compound  symmetry  method  result
AgCs5S2  P21/c, #14  an optimally tuned hybrid (PBE-based, with a spin-orbit correction)  calculated optimally tuned hybrid-functional separation between the lowest direct gap and the fundamental gap 0.06 eV
PtS  P42/mmc  an optimally tuned hybrid (PBE-based, with a spin-orbit correction)  calculated optimally tuned hybrid-functional separation between the lowest direct gap and the fundamental gap 0.14 eV
CuLuSrTe3  Cmcm, #63  an optimally tuned hybrid (PBE-based, with a spin-orbit correction)  calculated optimally tuned hybrid-functional separation between the lowest direct gap and the fundamental gap 0.36 eV
low quartz (silicon(IV) oxide)  -  an optimally tuned hybrid (PBE-based)  calculated optimally tuned hybrid-functional separation between the lowest direct gap and the fundamental gap 0.30 eV; tuned short-range Fock exchange fraction α 39.1 %; Wannier spread Ω of the orbital used for tuning 1.24 Å²
Ca2C2O6  C2/m, #12  an optimally tuned hybrid (PBE-based)  calculated optimally tuned hybrid-functional separation between the lowest direct gap and the fundamental gap 0.23 eV; tuned short-range Fock exchange fraction α 40.0 %; Wannier spread Ω of the orbital used for tuning 1.99 Å²
B3 magnesium telluride  -  an optimally tuned hybrid (PBE-based, with a spin-orbit correction)  calculated optimally tuned hybrid-functional separation between the lowest direct gap and the fundamental gap 0.00 eV
guanajuatite (dibismuth triselenide)  -  an optimally tuned hybrid (PBE-based, with a spin-orbit correction)  calculated optimally tuned hybrid-functional separation between the lowest direct gap and the fundamental gap 0.00 eV
Tl2Hg3Te4  C2/c  an optimally tuned hybrid (PBE-based, with a spin-orbit correction)  calculated optimally tuned hybrid-functional separation between the lowest direct gap and the fundamental gap 0.00 eV
KSbTe2  C2/c, #15  an optimally tuned hybrid (PBE-based, with a spin-orbit correction)  calculated optimally tuned hybrid-functional separation between the lowest direct gap and the fundamental gap 0.06 eV
Ga2TeSe2  I41md, #109  an optimally tuned hybrid (PBE-based, with a spin-orbit correction)  calculated optimally tuned hybrid-functional separation between the lowest direct gap and the fundamental gap 0.10 eV
Ta2HfLu3Li2O11N  P1, #1  an optimally tuned hybrid (PBE-based, with a spin-orbit correction)  calculated optimally tuned hybrid-functional separation between the lowest direct gap and the fundamental gap 0.00 eV